Calculated properties

## CdIn2O4 (space group I41/amd), Cu substituting for Cd, 1 in 4
DFT-r2SCAN results
substitution energy E_sub: 2.4 eV

## orthorhombic CaTiO3 (space group Pnma), Cu substituting for Ca, 1 in 8
DFT-r2SCAN results
substitution energy E_sub: 6.7 eV

## ordered In₀.₇₅Al₀.₂₅P₀.₂₅As₀.₇₅ (space group Pm, #6), lead at the aluminum position, 1 in 4
SOGGA results
remark: doubtful: it includes the strain energy of another functional's geometry
substitution energy E_sub: 1.4 eV

## Ta2O5 (space group Cmmm), Sb substituting for Ta, 1 in 8
DFT-PBEsol results
substitution energy E_sub: 5.5 eV

## MoAl₅ (space group R-3c, #167), copper at the molybdenum position, 1 in 8
MACE-MPA-0 (machine-learned potential) results
substitution energy E_sub: 2.0 eV

## YCuMnTe3 (space group Cmcm), Fe substituting for Mn, 1 in 6
DFT (LDA) results
remark: doubtful: it includes the strain energy of another functional's geometry
substitution energy E_sub: 1.7 eV

## Sc₄N₂Se₃ (space group C2/m, #12), arsenic at the nitrogen position, 1 in 6
DFT-r2SCAN results
substitution energy E_sub: 2.4 eV

## NbMo5PtAg (space group Pmm2), In substituting for Ag, 1 in 4
r²SCAN+SOC results
remark: doubtful: it includes the strain energy of another functional's geometry
substitution energy E_sub: -1.1 eV

## Sr2ZnSi2O7 (space group P-421m), Mg substituting for Zn, 1 in 4
vdW-DF3-opt2 results
remark: doubtful: it includes the strain energy of another functional's geometry
substitution energy E_sub: -2.9 eV

## CsC₂N₅ (space group C2/c, #15), aluminum at the carbon position (2-fold site), 1 in 8
r²SCAN+rVV10 results
remark: doubtful: it includes the strain energy of another functional's geometry
substitution energy E_sub: 2.4 eV

## L12 CrPt₃, gold at the platinum position, 1 in 24
GAM results
remark: doubtful: it includes the strain energy of another functional's geometry
substitution energy E_sub: 0.6 eV

## A15 Cr₃Si, silver at the silicon position, 1 in 8
DFT-r2SCAN results
substitution energy E_sub: 4.1 eV

## beta-B₃Si, platinum at the boron position (site 2 of 4), 1 in 24
DFT-PBEsol results
substitution energy E_sub: 3.7 eV

## Cr4TiSe8 (space group P-3m1), Bi substituting for Se (4-fold site), 1 in 16
DFT-PBEsol results
substitution energy E_sub: 1.5 eV

## TlSnCl₃ (space group R3c, #161), sulfur at the chlorine position, 1 in 18
DFT-HSE06 results
substitution energy E_sub: 2.4 eV

## Sc₄Ir₇Ge₆ (space group Im-3m, #229), zinc at the germanium position, 1 in 12
MS-B86bl results
remark: doubtful: it includes the strain energy of another functional's geometry
substitution energy E_sub: 1.2 eV